{"compound": "monoclinic LuLaTa2O8", "space_group": "P2, #3", "method": "PBEsol", "mean distance from the La site to its 6 nearest neighbours [Å]": 2.401}